Simulation summary

| crystal | symmetry | system | theory | remark | result |
|---|---|---|---|---|---|
| V2B3 | #63 | - | revPBE | - | DOS within ~0.4 eV of E_F 0.401 states/eV per atom |
| hexagonal Pd2Ge | #189 | - | r2SCAN | - | DOS within ~0.4 eV of E_F 0.227 states/eV per atom |
| FeB-type TiSi | Pnma | - | RPBE | - | DOS within ~0.4 eV of E_F 0.423 states/eV per atom |
| dinickel boride (Ni2B) | #140 | boron-site carbon (C_{B}), 1-in-8 replacement | r2SCAN+rVV10 | - | DOS within ~0.4 eV of E_F 0.612 states/eV per atom |
| gray tin (elemental tin) | - | - | r2SCAN+rVV10 | - | DOS within ~0.4 eV of E_F 0.051 states/eV per atom |
| Al12CoRu | #38 | neutral aluminum vacancy (V_{Al}) (next to 10 Al and 1 Ru), simulation box of 28 atoms | r2SCAN | - | DOS within ~0.4 eV of E_F 0.280 states/eV per atom |
| Ru3Fe | #221 | - | r2SCAN | doubtful | DOS within ~0.4 eV of E_F 0.855 states/eV per atom; spin polarization near E_F 12.93 %; largest on-site spin moment 2.866 μ_B |
| rock-salt hafnium(III) nitride | #225 | nitrogen-site sulfur (S_{N}), dopant: S, 12.5% | SCAN | - | DOS within ~0.4 eV of E_F 0.238 states/eV per atom |
| Hf4CNS2 | #164 | - | PBE | - | DOS within ~0.4 eV of E_F 0.326 states/eV per atom |
| Nb3VSe4Te4 | P3m1 | - | LDA | - | DOS within ~0.4 eV of E_F 0.728 states/eV per atom; spin polarization near E_F -3.34 %; largest on-site spin moment 0.871 μ_B |
| AgPt | P4/mmm | - | r2SCAN+rVV10 | doubtful | DOS within ~0.4 eV of E_F 0.570 states/eV per atom |
| MnCuSb | #119 | neutral antimony vacancy (V_{Sb}), simulation box of 24 atoms | PBEsol | - | DOS within ~0.4 eV of E_F 0.449 states/eV per atom; spin polarization near E_F -5.91 %; total magnetization of the cell 0.327 μ_B; largest on-site spin moment 3.881 μ_B |
| NiPtFe | #156 | iron-site cobalt (Co_{Fe}), 11.1% Co doping, -1% biaxial strain in the (0001) plane | PBE | - | DOS within ~0.4 eV of E_F 0.979 states/eV per atom; spin polarization near E_F -54.81 %; total magnetization of the cell 32.77 μ_B; largest on-site spin moment 2.834 μ_B |
| Ta2AsP | #44 | tantalum-site hafnium (Hf_{Ta}) (next to 2 As and 4 P), dopant: Hf, 25% | LDA | doubtful | DOS within ~0.4 eV of E_F 0.408 states/eV per atom |
| δ-TiH2 | Fm-3m | - | LDA | - | DOS within ~0.4 eV of E_F 0.457 states/eV per atom |
| Ga2Pt | #139 | gallium-site lead (Pb_{Ga}), -0.8% biaxial strain in the (001) plane, 1/16 doping | r2SCAN | - | DOS within ~0.4 eV of E_F 0.383 states/eV per atom |
| vanadium disilicide (VSi2) | #151 | silicon-site zinc (Zn_{Si}), 1-in-18 replacement | PBE | - | DOS within ~0.4 eV of E_F 0.462 states/eV per atom |
| Hf5CN4 | I4/m | neutral H interstitial, 30-atom cell | PBEsol | - | DOS within ~0.4 eV of E_F 0.271 states/eV per atom |
| NbWS2Se2 | #156 | selenium-site nitrogen (N_{Se}) (next to 3 Nb), 1-in-8 replacement | r2SCAN | - | DOS within ~0.4 eV of E_F 0.352 states/eV per atom |
| PtTaSe4 | #164 | neutral selenium on the platinum site (Se_{Pt}), simulation box of 24 atoms | optB88-vdW | - | DOS within ~0.4 eV of E_F 0.351 states/eV per atom |
| Nb3HfC4 | #166 | hafnium-site titanium (Ti_{Hf}), 1-in-4 replacement | PBE | - | DOS within ~0.4 eV of E_F 0.340 states/eV per atom |
| HfFe2 | Fd-3m | Zr substituting for Hf, 1 in 8 | PBE | - | DOS within ~0.4 eV of E_F 0.864 states/eV per atom; spin polarization near E_F -10.70 %; total magnetization of the cell 24.51 μ_B; largest on-site spin moment 1.773 μ_B |
| MoWNb | #156 | - | PBEsol | - | DOS within ~0.4 eV of E_F 0.508 states/eV per atom |
| WSiC2 | #156 | tungsten-site molybdenum (Mo_{W}) (site 2 of 2), 1-in-8 replacement | r2SCAN | doubtful: the cells may differ in a second way, such as a distortion that only some of them made, so their differences needn't come from the stated change | DOS within ~0.4 eV of E_F 0.339 states/eV per atom |